| Formula | Symmetry | Case | Functional | Result |
|---|---|---|---|---|
| tetragonal C3GePb4 | P-4m2, tetragonal | - | PBEsol | lattice constant a 3.839 Å; c-axis length 11.65 Å; mass per unit volume 9.067 g/cm^3; mean nearest-neighbour (NN) spacing 2.365 Å; shortest Ge nearest-neighbour distance 2.715 Å; longest Ge–X distance (X = first-shell neighbor) 2.715 Å |
| tetragonal CaS2Se2Sn3 | P4/mmm, tetragonal | -1% isotropic strain within the (001) plane | PBEsol | lattice constant a 5.775 Å; c-axis length 5.852 Å; mass per unit volume 5.261 g/cm^3; mean nearest-neighbour (NN) spacing 2.887 Å; shortest Ca nearest-neighbour distance 2.887 Å; longest Ca–X distance (X = first-shell neighbor) 2.926 Å |